{"formula": "regular C-C bond with added H and OH near the interface of SiO2 on the polar faces of 4H-SiC (model 4)", "case": "1.1 Å inside 4H-SiC from interface 1, SiO2/4H-SiC on the (0001) Si face", "xc": "r²SCAN", "remark": "one site in one model; a lower structure may be missing; not checked against measurements", "binding energy (positive if bound) relative to a free H atom and a free OH radical (charge 0 before and after) [eV]": 3.13, "binding energy (positive if bound) relative to a free H atom and a free OH radical (Fermi level at mid-gap of 4H-SiC) [eV]": 3.13}